Calculated properties

gallium nitride (GaN), substitutional Ir impurity at the Ga site, charge 0, spin 1, about Cs symmetry, nucleus: Ga with 4 N at 1.91 to 1.95 Å, 3.25 Å from the atom with the most spin, mean of 2 alike | DD-PBE0 on HSE06 geometries | quadrupole coupling eQVzz/h of ⁶⁹Ga -4.64 MHz | net spin on the atom (in its Voronoi cell) 0.016 electrons
beta-Ga2O3 (#12), substitutional Be impurity at the Ga site adjacent to a substitutional In impurity at the Ga site, charge +1, spin 1, on the Ga site with 4 O at a mean 1.84 Å and the Ga site with 6 O at a mean 2.00 Å, about C1 symmetry, nucleus: Ga with 6 O at 1.91 to 2.11 Å, 4.19 Å from the atom with the most spin | HSE06 (remark: the sign means little, as η is near 1) | quadrupole coupling eQVzz/h of ⁶⁹Ga 15.8 MHz | field-gradient asymmetry η 0.90